{"formula": "6-cation-layer free-standing (10-10) slab of hexagonal wurtzite ZnO (P63mc)", "case": "2×1 surface cell, unpassivated, 2 N substituting O plus 1 O vacancy per 34 Å² cell, dopants in the outermost cation layer", "xc": "r2SCAN+rVV10", "remark": "not checked against measurements; the k-mesh can miss a band edge", "ionisation energy (face near the dopants) [eV]": 5.09, "ionisation energy (far face) [eV]": 5.65, "electron affinity (face near the dopants) [eV]": 4.31, "electron affinity (far face) [eV]": 4.88, "calculated band gap (counting any surface states) [eV]": 0.78}
{"formula": "freestanding HfO2 membrane with (010) faces and 6 cation layers, derived from the polar oIII polymorph (Pca2_1)", "case": "polar axis c, 2×1 cell, bare, doped with 1 La for Hf and 1 interstitial H per 53 Å² cell, dopants in the middle layers", "xc": "one-shot HSE06 on r2SCAN+rVV10 orbitals and geometries", "remark": "not checked against measurements; the k-mesh can miss a band edge", "ionisation energy (face with the higher vacuum level before doping) [eV]": 8.25, "ionisation energy (face with the lower vacuum level before doping) [eV]": 8.93, "electron affinity (face with the higher vacuum level before doping) [eV]": 3.33, "electron affinity (face with the lower vacuum level before doping) [eV]": 4.02, "calculated band gap (counting any surface states) [eV]": 4.91}
{"formula": "vacuum-separated HfO2 (112) slab containing 7 cation planes and constructed from the tetragonal structure (space group P42/nmc)", "case": "indices based on a 3.6 × 3.6 × 5.2 Å unit cell, bare surfaces", "xc": "HSE06 on r2SCAN+rVV10 geometries", "remark": "this method missed its lab check; the k-mesh can miss a band edge", "ionisation energy (from the bulk band edge, mean of both faces) [eV]": 7.92}
{"formula": "a free-standing (100) film of 6 cation layers cut from antipolar orthorhombic (Pbca) Hf0.5Zr0.5O2", "case": "indexed on a 10.0 × 5.2 × 5.1 Å cell, Hf and Zr in alternate planes, with 1 HCl taken up on each face per 27 Å² cell", "xc": "one-shot HSE06 on r2SCAN+rVV10 orbitals and geometries", "remark": "not checked against measurements; sensitive to the arrangement of H; the k-mesh can miss a band edge", "ionisation energy (mean of both faces) [eV]": 8.38, "electron affinity (mean of both faces) [eV]": 3.27, "calculated band gap (counting any surface states) [eV]": 5.11}
{"formula": "free-standing (-111) slab of monoclinic (P21/c) Hf0.5Zr0.5O2 with 6 cation layers", "case": "Hf and Zr in alternate planes, with 2 H2O taken up on each face, doped with 1 Sr for Hf and 1 O vacancy per 44 Å² cell, dopants in the second cation layer at the face with the higher vacuum level before doping", "xc": "one-shot HSE06 on r2SCAN+rVV10 orbitals and geometries", "remark": "not checked against measurements; sensitive to the arrangement of H; the k-mesh can miss a band edge", "ionisation energy (face with the higher vacuum level before doping) [eV]": 6.73, "ionisation energy (face with the lower vacuum level before doping) [eV]": 7.33, "electron affinity (face with the higher vacuum level before doping) [eV]": 1.61, "electron affinity (face with the lower vacuum level before doping) [eV]": 2.21, "calculated band gap (counting any surface states) [eV]": 5.12}
{"formula": "substrate-free ultrathin film of anatase-type TiO2 (parent space group I41/amd, (101) orientation, 6 cation layers)", "case": "p(2×1), clean surfaces, 1 Sr on Ti sites plus 1 O vacancy per 39 Å², dopants one cation layer below the surface", "xc": "r2SCAN+rVV10", "remark": "not checked against measurements; the k-mesh can miss a band edge", "ionisation energy (face near the dopants) [eV]": 7.98, "ionisation energy (far face) [eV]": 7.71, "electron affinity (face near the dopants) [eV]": 5.30, "electron affinity (far face) [eV]": 5.02, "calculated band gap (counting any surface states) [eV]": 2.68}
{"formula": "free-standing (-101) slab of monoclinic (P21/c) ZrO2 with 8 cation layers", "case": "with 4 adsorbed H2O per face in a 35 Å² surface unit cell", "xc": "one-shot HSE06 on r2SCAN+rVV10 orbitals and geometries", "remark": "this method missed its lab check; some molecules are loosely bound and turn easily; sensitive to the arrangement of H; the k-mesh can miss a band edge", "ionisation energy (from the bulk band edge, mean of both faces) [eV]": 7.74}
{"formula": "free-standing (111) slab of monoclinic (P21/c) Hf0.5Zr0.5O2 with 6 cation layers", "case": "Hf/Zr alternating planes, non-passivated, 2 Gd_Hf and 1 V_O in each 49 Å² cell, dopants placed in the second cation layer", "xc": "r2SCAN+rVV10", "remark": "not checked against measurements; the k-mesh can miss a band edge; 4f levels left out", "ionisation energy (face near the dopants) [eV]": 6.37, "ionisation energy (far face) [eV]": 7.17, "electron affinity (face near the dopants) [eV]": 2.53, "electron affinity (far face) [eV]": 3.34, "calculated band gap (counting any surface states) [eV]": 3.84}
{"formula": "a free-standing (101) film of 6 cation layers cut from anatase (I41/amd) TiO2", "case": "2×1 cell, bare, doped with 1 Be for Ti and 1 O vacancy per 39 Å² cell, dopants in the outermost cation layer", "xc": "one-shot HSE06 on r2SCAN+rVV10 orbitals and geometries", "remark": "not checked against measurements; the k-mesh can miss a band edge", "ionisation energy (face near the dopants) [eV]": 8.32, "ionisation energy (far face) [eV]": 8.19}
{"formula": "isolated SnO2(001) slab of 2 cation planes built from the α-PbO2-like Pbcn phase", "case": "indices based on a 4.7 × 5.7 × 5.2 Å unit cell, bare surfaces", "xc": "r2SCAN+rVV10", "remark": "not checked against measurements; the film left that phase as it relaxed, and what it became depends on the search; the k-mesh can miss a band edge", "ionisation energy (mean of both faces) [eV]": 7.63, "electron affinity (mean of both faces) [eV]": 6.16, "calculated band gap (counting any surface states) [eV]": 1.48}
{"formula": "a free-standing (100) film of 6 cation layers cut from α-PbO2-type (Pbcn) GeO2", "case": "indexed on a 4.3 × 5.3 × 4.8 Å cell, with 1 H2O taken up on each face per 25 Å² cell", "xc": "r2SCAN+rVV10", "remark": "the same calculation in HSE06 missed its lab check; sensitive to the arrangement of H; the k-mesh can miss a band edge", "ionisation energy (from the bulk band edge, mean of both faces) [eV]": 8.12}
{"formula": "free-standing (001) slab of monoclinic (P21/c) ZrO2 with 6 cation layers", "case": "2x1 cell, bare film, Al-doped at 1 Zr sites with 1 interstitial H, cell area 54 Å², dopants in the central layers", "xc": "r2SCAN+rVV10", "remark": "not checked against measurements; the k-mesh can miss a band edge", "ionisation energy (face with the higher vacuum level) [eV]": 8.18, "ionisation energy (face with the lower vacuum level) [eV]": 8.11, "electron affinity (face with the higher vacuum level) [eV]": 3.96, "electron affinity (face with the lower vacuum level) [eV]": 3.89, "calculated band gap (counting any surface states) [eV]": 4.23}
{"formula": "free-standing (001) slab of monoclinic (P21/c) HfO2 with 6 cation layers", "case": "Mg-doped on Hf sites in a 2×1 cell, 1 Mg and 1 O vacancy per 53 Å² cell, bare, dopants in the outermost cation layer", "xc": "r2SCAN+rVV10", "remark": "not checked against measurements; the k-mesh can miss a band edge", "ionisation energy (face near the dopants) [eV]": 6.86, "ionisation energy (far face) [eV]": 7.40, "electron affinity (face near the dopants) [eV]": 2.67, "electron affinity (far face) [eV]": 3.22, "calculated band gap (counting any surface states) [eV]": 4.18}
{"formula": "a free-standing (101) film of 6 cation layers cut from tetragonal (P42/nmc) ZrO2", "case": "indexed on a 3.6 × 3.6 × 5.2 Å cell, with 2 H2O taken up on each face, doped with 1 Ge for Zr per 45 Å² cell, dopants in the middle layers", "xc": "r2SCAN+rVV10", "remark": "not checked against measurements; sensitive to the arrangement of H; the k-mesh can miss a band edge", "ionisation energy (mean of both faces) [eV]": 6.88, "electron affinity (mean of both faces) [eV]": 2.21, "calculated band gap (counting any surface states) [eV]": 4.68}
{"formula": "a free-standing (110) film of 6 cation layers cut from rutile (P42/mnm) TiO2", "case": "2×1 cell, bare, doped with 2 La for Ti and 1 O vacancy per 38 Å² cell, dopants in the middle layers", "xc": "one-shot HSE06 on r2SCAN+rVV10 orbitals and geometries", "remark": "not checked against measurements; the k-mesh can miss a band edge", "ionisation energy (face with the higher vacuum level) [eV]": 8.58, "ionisation energy (face with the lower vacuum level) [eV]": 8.05}
{"formula": "substrate-free (001) film of beta-Ga2O3 (C2/m) made up of 6 cationic layers", "case": "2 Cl for each of 1 O removed from each face per 37 Å² cell, 2×1, Miller indices referred to a 12.2 × 3.0 × 5.8 Å cell", "xc": "r2SCAN+rVV10", "remark": "not checked against measurements; the k-mesh can miss a band edge", "ionisation energy (mean of both faces) [eV]": 8.34, "electron affinity (mean of both faces) [eV]": 5.33, "calculated band gap (counting any surface states) [eV]": 2.99}
{"formula": "vacuum-separated ZrO2 (101) slab containing 6 cation planes and constructed from the tetragonal structure (space group P42/nmc)", "case": "indexed on a 3.6 × 3.6 × 5.2 Å cell, with 2 H2O taken up on each face, doped with 2 Gd for Zr and 1 O vacancy per 45 Å² cell, dopants in the outermost cation layer", "xc": "r2SCAN+rVV10", "remark": "not checked against measurements; sensitive to the arrangement of H; the k-mesh can miss a band edge; 4f levels left out", "ionisation energy (face near the dopants) [eV]": 5.66, "ionisation energy (far face) [eV]": 6.89, "electron affinity (face near the dopants) [eV]": 1.07, "electron affinity (far face) [eV]": 2.29, "calculated band gap (counting any surface states) [eV]": 4.59}
{"formula": "freestanding HfO2 membrane with (100) faces and 6 cation layers, derived from the polar oIII polymorph (Pca2_1)", "case": "Ps ∥ c, clean 1×2 surface supercell, 2 Sm_Hf and 1 V_O per 51 Å² cell, placed in the central layers", "xc": "one-shot HSE06 on r2SCAN+rVV10 orbitals and geometries", "remark": "not checked against measurements; the doped film is only metastable; the k-mesh can miss a band edge; 4f levels left out", "ionisation energy (face with the higher vacuum level) [eV]": 8.44, "ionisation energy (face with the lower vacuum level) [eV]": 7.74, "electron affinity (face with the higher vacuum level) [eV]": 4.02, "electron affinity (face with the lower vacuum level) [eV]": 3.32, "calculated band gap (counting any surface states) [eV]": 4.42}
{"formula": "freestanding HfO2 membrane with (100) faces and 6 cation layers, derived from the polar oIII polymorph (Pca2_1)", "case": "polar axis along c, 1×2 supercell, clean surfaces, 1 Ba substituting for Hf in the second cation layer, 1 O vacancy, both per 51 Å² supercell", "xc": "one-shot HSE06 on r2SCAN+rVV10 orbitals and geometries", "remark": "not checked against measurements; includes a lasting rearrangement of the host; the k-mesh can miss a band edge", "ionisation energy (face near the dopants) [eV]": 8.35, "ionisation energy (far face) [eV]": 8.44, "electron affinity (face near the dopants) [eV]": 2.80, "electron affinity (far face) [eV]": 2.89, "calculated band gap (counting any surface states) [eV]": 5.55}
{"formula": "substrate-free ultrathin film of anatase-type TiO2 (parent space group I41/amd, (101) orientation, 6 cation layers)", "case": "1 Si_Ti in a bare 2×1 cell of 39 Å², dopants in the innermost layers", "xc": "r2SCAN+rVV10", "remark": "not checked against measurements; the k-mesh can miss a band edge", "ionisation energy (mean of both faces) [eV]": 7.62, "electron affinity (mean of both faces) [eV]": 5.00, "calculated band gap (counting any surface states) [eV]": 2.61}
{"formula": "freestanding Hf0.5Zr0.5O2 membrane with (111) faces and 6 cation layers, derived from the polar oIII polymorph (Pca2_1)", "case": "polar axis c, Hf and Zr in alternate planes, with 1 × (OH⁻ added on the positive face and H⁺ added on the negative face), doped with 1 La for Hf and 1 interstitial H per 45 Å² cell, dopants in the outermost cation layer at the polarization's positive face", "xc": "one-shot HSE06 on r2SCAN+rVV10 orbitals and geometries", "remark": "not checked against measurements; sensitive to the arrangement of H; the k-mesh can miss a band edge", "ionisation energy (polarization's positive face) [eV]": 6.96, "ionisation energy (polarization's negative face) [eV]": 7.03, "electron affinity (polarization's positive face) [eV]": 1.34, "electron affinity (polarization's negative face) [eV]": 1.41, "calculated band gap (counting any surface states) [eV]": 5.62}
{"formula": "6-cation-layer (100) free-standing slab of AlN in the body-centred tetragonal (P42/mnm) phase", "case": "5.3 × 5.3 × 3.1 Å cell setting, 2×1 lateral supercell, uptake of 2 H2O per 33 Å² of each surface", "xc": "one-shot HSE06 on r2SCAN+rVV10 orbitals and geometries", "remark": "not checked against measurements; sensitive to the arrangement of H; the k-mesh can miss a band edge", "ionisation energy (mean of both faces) [eV]": 6.06, "electron affinity (mean of both faces) [eV]": 2.16, "calculated band gap (counting any surface states) [eV]": 3.90}
{"formula": "isolated TiO2(001) slab of 2 cation planes built from the α-PbO2-like Pbcn phase", "case": "indices based on a 4.5 × 5.5 × 4.9 Å unit cell, bare surfaces", "xc": "r2SCAN+rVV10", "remark": "not checked against measurements; the film left that phase as it relaxed, and what it became depends on the search; the k-mesh can miss a band edge", "ionisation energy (mean of both faces) [eV]": 8.98, "electron affinity (mean of both faces) [eV]": 5.25, "calculated band gap (counting any surface states) [eV]": 3.73}